MACE-MPA-0 (machine-learned potential) run on rutile-type silicon(IV) oxide (100) surface, thickness t = 4.2 Å finished: surface formation energy = 0.96 J m-2 [observed: SiO2 (phase not stated): mean surface energy = 0.307 J/m² (silica)]
MEAM (force field) run on LiMg2 [R32], (10-10) surface, 7.9 Å film finished: surface formation energy = 0.67 J m-2
SevenNet-l3i5 (machine-learned potential) run on KVSe2 [C2/c], (001) surface, 5.2 Å film finished: surface formation energy = 0.43 J m-2
PBE run on hexagonal LuHf2Zr (11-20) surface [P-6m2], thickness t = 6.4 Å (remark: doubtful: it includes the strain energy of another functional's geometry) finished: surface formation energy = 1.55 J m-2
PBEsol+D3(BJ) run on trigonal HgZnSeTe (11-20) surface [P3m1], thickness t = 10.8 Å (remark: doubtful: it includes the strain energy of another functional's geometry) finished: surface formation energy = 0.45 J m-2
PBEsol run on tetragonal LaPd2Sb2 (100) surface [P4/nmm], thickness t = 4.6 Å finished: surface formation energy = 0.79 J m-2
PBE run on orthorhombic RuGeS (100) surface [Pmn21], thickness t = 7.4 Å finished: surface formation energy = 1.29 J m-2
PBEsol run on MoP [P-6m2], (11-20) surface, 11.2 Å film finished: surface formation energy = 2.71 J m-2
PBEsol run on SrCa [P4/mmm], (110) surface, 17.3 Å film finished: surface formation energy = 0.65 J m-2
PBEsol run on trigonal Al2PAs (11-20) surface [P3m1], thickness t = 7.9 Å (remark: doubtful: it includes the strain energy of another functional's geometry) finished: surface formation energy = 0.78 J m-2
PBE run on tetragonal lithium iron arsenide (LiFeAs) [P4/nmm], (100) surface, thickness t = 7.6 Å finished: surface formation energy = 1.14 J m-2
PET-OMat-S (machine-learned potential) run on MnZnPd2 [Pmmm], (110) surface, 4.5 Å film finished: surface formation energy = 1.16 J m-2
PBEsol run on trigonal PbGe3 (11-20) surface [P3m1], thickness t = 4.2 Å finished: surface formation energy = 0.58 J m-2
SevenNet-l3i5+D3(BJ) (machine-learned potential) run on orthorhombic SnSiO4 (110) surface [C2221], thickness t = 5.3 Å finished: surface formation energy = 0.41 J m-2
LDA run on tetragonal Al5P4As (100) surface [I-4], thickness t = 13.2 Å (remark: doubtful: it includes the strain energy of another functional's geometry) finished: surface formation energy = 1.69 J m-2
PBE run on FeB-type TiSi [Pnma], (010) surface, 7.3 Å film finished: surface formation energy = 1.91 J m-2
MACE-MPA-0 (machine-learned potential) run on tetragonal AISe (AgInSe2) [P4/nmm], (100) surface, thickness t = 3.9 Å finished: surface formation energy = 0.05 J m-2
PET-OMat-S (machine-learned potential) run on monoclinic zirconium(IV) oxide (010) surface, thickness t = 7.9 Å finished: surface formation energy = 2.19 J m-2 [observed: ZrO2 (monoclinic, P21/c): mean surface energy = 3.4 J/m² (surface enthalpy, anhydrous surface, averaged over facets, calorimetry on nanoparticles)]
MACE-MPA-0 (machine-learned potential) run on tetragonal platinum dibismuthide (PtBi2) [I4/mmm], (100) surface, thickness t = 6.8 Å finished: surface formation energy = 0.48 J m-2
MACE-MPA-0 (machine-learned potential) run on kotulskite (palladium monotelluride) [P63/mmc], (11-20) surface, thickness t = 8.4 Å finished: surface formation energy = 0.41 J m-2
r2SCAN run on orthorhombic NbPt2Al3 (110) surface [Pmc21], thickness t = 7.4 Å (remark: doubtful: it includes the strain energy of another functional's geometry) finished: surface formation energy = 1.51 J m-2
r2SCAN run on trigonal GaAlN2 (11-20) surface [P3m1], thickness t = 7.9 Å finished: surface formation energy = 2.22 J m-2
WC run on tetragonal Cu4TiS4 (001) surface [I-42m], thickness t = 5.2 Å (remark: doubtful: it includes the strain energy of another functional's geometry) finished: surface formation energy = 0.49 J m-2
WC run on YAuPb [F-43m], (110) surface, 14.3 Å film (remark: doubtful: it includes the strain energy of another functional's geometry) finished: surface formation energy = 1.19 J m-2
PBEsol run on monoclinic Na2CoGaO4 (010) surface [C2/m], thickness t = 5.9 Å finished: surface formation energy = 1.49 J m-2
MACE-MPA-0+D3(BJ) (machine-learned potential) run on β-trigermanium tetranitride (0001) surface, thickness t = 7.8 Å finished: surface formation energy = 2.08 J m-2
CHGNet 0.3.0 (machine-learned potential) run on monoclinic Cd3ZnS2Se2 (010) surface [Cm], thickness t = 8.4 Å finished: surface formation energy = 0.18 J m-2
revPBE+D3(BJ) run on monoclinic Li2GaAlO4 (010) surface [C2/m], thickness t = 4.3 Å finished: surface formation energy = 2.54 J m-2
r2SCAN run on rock salt scandium(III) nitride (001) surface, thickness t = 4.5 Å (remark: doubtful: it includes the strain energy of another functional's geometry) finished: surface formation energy = 1.31 J m-2
PET-MAD-S 1.6 (machine-learned potential) run on orthorhombic CdIn (010) surface [Cmmm], thickness t = 18.9 Å finished: surface formation energy = 0.47 J m-2
PBEsol run on CoAl [R-3m], (11-20) surface, 5.4 Å film finished: surface formation energy = 2.07 J m-2
PBEsol run on monoclinic In2GaAlP4 (010) surface [Cm], thickness t = 6.0 Å finished: surface formation energy = 0.73 J m-2